Calculated properties

## substitutional W on an In site with added H near the amorphous Al₂O₃/amorphous In₃GaZn₂O₈ interface, d_int = 6.5 Å (in a-In₃GaZn₂O₈, from interface #1)
DFT-HSE06 results
remark: one site in one model; the glass itself may hold the carrier; this method missed its lab check
ε(+4/+3) − E_VBM, a-In₃GaZn₂O₈: 1.95 eV

## an O vacancy near the interface of amorphous HfO2 on amorphous In3GaZn2O8, 0.1 Å into the amorphous HfO2 from interface 2, at a site bonded to 2 Hf + 1 Zn
DFT-HSE06 results
remark: one site in one model; one charge is only metastable; a nearby site is lower; a lower state of another sort isn't counted; a lower structure may be missing; this method missed its lab check
ε(+2/0) − E_VBM, a-In₃GaZn₂O₈: 3.83 eV
(+2/0) charge transition level below the CBM of amorphous In₃GaZn₂O₈: -1.56 eV
ε(+2/0) − E_VBM, a-HfO₂: 3.79 eV
(+2/0) charge transition level below the CBM of amorphous HfO₂: 1.76 eV